At the HSE06 on r2SCAN geometries level, an O atom (bonded to 2 In, 1 Ga and 1 Zn at 1.86 to 2.19 Å) in low-density a-InGaZnO$_{4}$ (ρ = 5.24 g/cm³) (quenched, defect-free, sample ID 5) (remark: such values missed their lab check; a learned potential made the glass) shows a nuclear quadrupole coupling constant C_Q of ¹⁷O of 3.27 MHz.
According to HSE06 on r2SCAN geometries, an O atom (bonded to 2 In and 1 Ga; 2.50 Å from the defect) at an O vacancy holding one H (charge -1; as H on metal; the missing O was bonded to 2 In and 1 Ga; nearest metals Ga at 1.5 Å, In at 2.0 Å, In at 2.4 Å, Ga at 3.0 Å and Ga at 3.4 Å) in a-InGaO (In:Ga = 1:2) (remark: such values missed their lab check; a learned potential made the glass; metals trap two of the electrons, and in HSE06 such forms are almost never as stable as charge +1) has a nuclear quadrupole coupling constant C_Q of ¹⁷O of 6.48 MHz.
At the HSE06 on r2SCAN geometries level, an O atom (bonded to 2 In and 1 Ga; 3.93 Å from the defect) at interstitial H (charge -1; as a hydroxyl; nearest metals In at 2.7 Å, In at 2.8 Å, In at 2.9 Å, Ga at 2.9 Å and Ga at 2.9 Å) in amorphous In-Ga-Zn-O (In:Ga:Zn = 2:1:1) (remark: such values missed their lab check; a learned potential made the glass; metals trap two of the electrons, and in HSE06 such forms are almost never as stable as charge +1; includes a lasting rearrangement of the glass) shows a nuclear quadrupole coupling constant C_Q of ¹⁷O of 3.68 MHz.
At the LAK on r2SCAN geometries level, an O atom (bonded to 2 In and 2 Zn; 3.64 Å from the defect) at interstitial H (charge +1; as a hydroxyl; nearest metals Zn at 2.4 Å, Zn at 2.5 Å, Ga at 2.6 Å, In at 2.7 Å and In at 2.8 Å) in amorphous In-Ga-Zn oxide (In:Ga:Zn = 4:2:3) (remark: such values missed their lab check; a learned potential made the glass) shows a nuclear quadrupole coupling constant C_Q of ¹⁷O of 2.11 MHz.